{"compound": "Ge(110) with a single hydrogen atom chemisorbed on each first-layer germanium atom", "system": "etch step (*Ge)(*GeH)GeF2 + HF(g) + HF(g) → (*GeH)GeF3 + *GeH + HF(g) (HF breaking the Ge-Ge back bond, with a second HF as the proton's relay; once the site has reacted with 1 HF), periodic slab with a lateral area of 1.36 nm²", "method": "r²SCAN+rVV10", "remark": "its k-points omit Γ, so the gap may be too wide", "highest occupied level of the slab (before the step, relative to vacuum) [eV]": -5.24, "lowest unoccupied level of the slab (before the step, relative to vacuum) [eV]": -3.19, "highest occupied level of the slab (after the step, with any gaseous product gone, relative to vacuum) [eV]": -5.77, "lowest unoccupied level of the slab (after the step, with any gaseous product gone, relative to vacuum) [eV]": -3.71}
{"compound": "amorphous SiO2 with 4.1 OH per nm²", "system": "reaction O-H* + Si2Cl6 → O-SiCl3* + SiHCl3 (first ligand exchange; SiCl3 = trichlorosilyl), 1.45 nm² cell", "method": "r²SCAN+rVV10", "remark": "one patch of a glass that a learned potential made", "highest occupied level of the slab (before the step, relative to vacuum) [eV]": -8.14, "lowest unoccupied level of the slab (before the step, relative to vacuum) [eV]": -1.94, "change in the cell's outward dipole (at the transition state, from the surface before the step) [e Å]": -0.34, "Hirshfeld charge of the reacting O atom (at the transition state) [e]": -0.18}
{"compound": "a-Si3N4 surface model with 4.3 NH2 sites and 4.3 NH sites per nm²", "system": "etch step (*N)SiF3 + HCl(g) → *NH + SiClF3(g) (HCl breaking the last Si-N back bond; once the site has reacted with 2 HF), initial coordination shell of the reacting Si: 3 F at 1.57, 1.58 and 1.59 Å plus 1 N at 1.68 Å, scissile bond 1.68 Å, supercell area 1.16 nm²", "method": "r²SCAN+rVV10", "remark": "its edge-sharing tetrahedra may be unusually reactive; one patch of a glass that a learned potential made; one site of one small amorphous model; the reference surface relaxed to a lower form; the surface is metastable, as it has a lower form", "highest occupied level of the slab (after the step, with any gaseous product gone, relative to vacuum) [eV]": -4.53, "lowest unoccupied level of the slab (after the step, with any gaseous product gone, relative to vacuum) [eV]": -0.73, "change in the cell's outward dipole (after the step, with any gaseous product gone, from the surface before the step) [e Å]": 0.36}
{"compound": "hydroxylated m-ZrO2(-111) with 4.5 bridging OH per nm²", "system": "reaction O-Ti(OiPr)3* + H2O → O-Ti(OH)(OiPr)2* + iPrOH (co-reactant's ligand exchange; following O-H* + Ti(OiPr)4 → O-Ti(OiPr)3* + iPrOH; the grafted Ti is bonded to two O of the surface), periodic cell with a 1.33 nm² cross section", "method": "r²SCAN+rVV10", "highest occupied level of the slab (before the step, relative to vacuum) [eV]": -6.06, "lowest unoccupied level of the slab (before the step, relative to vacuum) [eV]": -1.94, "change in the cell's outward dipole (at the transition state, from the surface before the step) [e Å]": 0.10}
{"compound": "(2×1)-reconstructed Si(100) surface with each dimer atom capped by a single H", "system": "etch step (*Si)2(*SiH)SiH + H(g) → (*Si)(*SiH)SiH2 + *Si• (H• breaking the Si-Si back bond; biaxially strained by -2%), periodic slab with a lateral area of 1.14 nm²", "method": "r²SCAN+rVV10", "remark": "its k-points omit Γ, so the gap may be too wide", "highest occupied level of the slab (before the step, relative to vacuum) [eV]": -5.05, "lowest unoccupied level of the slab (before the step, relative to vacuum) [eV]": -3.39}
{"compound": "silicon (110) passivated with hydrogen except at the sites involved", "system": "reaction AsH2* + H* → AsH* + H2(g) (elimination from an adsorbed fragment; the group's H leaves with the other site's H) at two bonded surface atoms (Ge-AsH2 and Ge-H), periodic cell with a 1.25 nm² cross section", "method": "r²SCAN+rVV10", "remark": "its k-points omit Γ, so the gap may be too wide; the path's product lies well above the lowest", "highest occupied level of the slab (after the step, with any gaseous product gone, relative to vacuum) [eV]": -5.10, "lowest unoccupied level of the slab (after the step, with any gaseous product gone, relative to vacuum) [eV]": -4.07}
{"compound": "clean AlN(10-10) surface", "system": "etch step *Al + *NH2 + HCl(g) → *Al-Cl + NH3(g) (HCl turning NH2 into NH3; once the site has reacted with 2 HCl), periodic slab with a lateral area of 0.93 nm²", "method": "r²SCAN+rVV10", "highest occupied level of the slab (before the step, relative to vacuum) [eV]": -6.79, "lowest unoccupied level of the slab (before the step, relative to vacuum) [eV]": -3.58, "highest occupied level of the slab (after the step, with any gaseous product gone, relative to vacuum) [eV]": -7.20, "lowest unoccupied level of the slab (after the step, with any gaseous product gone, relative to vacuum) [eV]": -4.00}